- NbW2Si6 (C2/m), (100) surface, 12.0 Å film: PBE density of states within about 0.2 eV of the Fermi level 0.521 states/eV per atom
- W-Mo compound W2Mo (Cmme, #67), (110) surface, film 5.1 angstroms in thickness: PBE density of states within about 0.2 eV of the Fermi level 1.037 states/eV per atom
- antifluorite diberyllium boride(311) surface, film 11.0 angstroms in thickness: PBEsol+D3(BJ) density of states within about 0.2 eV of the Fermi level 0.319 states/eV per atom
- hafnium titanium nitride (HfTiN) (Cmmm, #65), (010) surface, film 7.5 angstroms in thickness: r²SCAN density of states within about 0.2 eV of the Fermi level 0.808 states/eV per atom
- Fe-Ni compound Fe3Ni2, thin (001)-oriented layer, film thickness ca. 13 Å, Miller indices {100} in the underlying tetragonal lattice, Pd substitution at the outermost Ni positions: r²SCAN+rVV10 density of states within about 0.2 eV of the Fermi level 0.609 states/eV per atom, spin polarisation near the Fermi level -53.65 %, largest spin moment on one atom 3.050 μB
- copper (Cu) (Fm-3m, #225), (110) surface, film 7.6 angstroms in thickness: PBE (remark: doubtful) density of states within about 0.2 eV of the Fermi level 0.382 states/eV per atom
- SnCu, (10-10) film, about 7 Å thick, with Au for the outermost Sn: optB88-vdW density of states within about 0.2 eV of the Fermi level 0.541 states/eV per atom
- tantalum niobium silicide (Ta2NbSi6) (C222, #21): PBEsol density of states within about 0.2 eV of the Fermi level 0.374 states/eV per atom
- Mg-Al compound MgAl4 (P-1, #2), (010) surface, film 9.4 angstroms in thickness: LDA density of states within about 0.2 eV of the Fermi level 0.469 states/eV per atom
- B31 nickel monosilicide(110) surface, film 5.6 angstroms in thickness: r²SCAN+rVV10 density of states within about 0.2 eV of the Fermi level 0.407 states/eV per atom
- hafnium zirconium nitride (HfZr2N3) (I4/mmm, #139), (110) surface, film 6.8 angstroms in thickness: r²SCAN density of states within about 0.2 eV of the Fermi level 0.326 states/eV per atom
- PtCoGeSi(100) surface (P21, #4), film 14.4 angstroms in thickness: optB86b-vdW density of states within about 0.2 eV of the Fermi level 0.569 states/eV per atom
- Co3Ni (P4/mmm), (110) surface, 6.9 Å film: PBEsol density of states within about 0.2 eV of the Fermi level 1.222 states/eV per atom, spin polarisation near the Fermi level -74.99 %, largest spin moment on one atom 1.854 μB
- iron (Fe), thin (001)-oriented layer, ~13 Å thick: WC density of states within about 0.2 eV of the Fermi level 1.091 states/eV per atom, spin polarisation near the Fermi level -5.71 %, largest spin moment on one atom 3.093 μB
- hafnium niobium nitride (Hf2NbN3) (P-3m1, #164), (10-10) surface, film 8.3 angstroms in thickness: PBE density of states within about 0.2 eV of the Fermi level 0.465 states/eV per atom
- TiNbAlC (P-3m1), (10-10) surface, 10.6 Å film: PBEsol density of states within about 0.2 eV of the Fermi level 0.641 states/eV per atom
- Sc-Ni-Sn compound Sc2Ni2Sn (P4/mbm, #127), (100) surface, film 10.5 angstroms in thickness: r²SCAN density of states within about 0.2 eV of the Fermi level 0.504 states/eV per atom
- barium cobalt nickel arsenide (BaCoNiAs2) (I-4m2, #119), (100) surface, film 4.0 angstroms in thickness: PBEsol density of states within about 0.2 eV of the Fermi level 0.785 states/eV per atom, spin polarisation near the Fermi level -39.09 %, largest spin moment on one atom 0.809 μB
- iron nickel boride (FeNiB2) (Pmn21, #31), (010) surface, film 20.8 angstroms in thickness: PBEsol (remark: doubtful) density of states within about 0.2 eV of the Fermi level 0.577 states/eV per atom
- TiSi (Cmmm), (010) surface, 12.7 Å film: PBE density of states within about 0.2 eV of the Fermi level 0.678 states/eV per atom
- zirconium cobalt hydride (ZrCoH3) (Cmcm, #63), (100) surface, film 3.5 angstroms in thickness: LDA density of states within about 0.2 eV of the Fermi level 0.463 states/eV per atom, spin polarisation near the Fermi level -24.76 %, largest spin moment on one atom 1.020 μB
- rock-salt zirconium carbide(110) surface, film 8.3 angstroms in thickness: r²SCAN density of states within about 0.2 eV of the Fermi level 0.400 states/eV per atom
- Ir3Pt (Pmmn), (001) surface, 10.9 Å film: PBE density of states within about 0.2 eV of the Fermi level 1.207 states/eV per atom
- tantalum phosphide (TaP) (P-6m2, #187), (11-20) surface, film 6.6 angstroms in thickness: LDA (remark: doubtful) density of states within about 0.2 eV of the Fermi level 0.551 states/eV per atom